First-principles data

DFT-r2SCAN run on Ba3InSe4Br (No. 69), antimony dopant on a selenium site, 1/16 substitution (remark: doubtful) finished: theoretical width of the largest electronic gap close to EF = 1.016 eV
DFT-PBEsol run on Sc2PtPdGa4 (Amm2) finished: bulk modulus = 126 GPa
DFT-HSE06 run on Cd-Bi compound CdBi2 (No. 98) (remark: doubtful) finished: DOS within ~0.4 eV of EF = 0.213 states/eV per atom
DFT-r2SCAN run on francium potassium arsenide FrK2As (No. 225), barium dopant on a potassium site, 1/16 substitution (remark: doubtful: the k-mesh, or the interpolation on it, may be too coarse) finished: substitution energy = 0.1 eV
DFT-r2SCAN run on Ga4AlN3P2 (No. 5), (100) surface plane, film thickness 3.8 Å (remark: doubtful: it includes the strain energy of another functional's geometry) finished: E_surf = 1.6 J/m2
DFT-PBEsol run on D0c Pt3Al, bismuth dopant on an aluminum site, 1/8 substitution finished: substitution energy = 2.8 eV
DFT-r2SCAN run on iridium phosphide IrP2 (No. 14) finished: photon energy at which the absorption coefficient reaches 10 μm⁻¹ = 2.011 eV, spectral reflectance at 589 nm = 42.33 %, RI at 589 nm = 4.643, imaginary part of the refractive index at 589 nm = 0.604, RI at 193 nm = 2.143, imaginary part of the refractive index at 193 nm = 2.606
r2SCAN+SOC run on titanium selenide Ti3Se4 (No. 176), molybdenum dopant on a titanium site, 1/12 substitution (remark: doubtful: it includes the strain energy of another functional's geometry) finished: substitution energy = 2.1 eV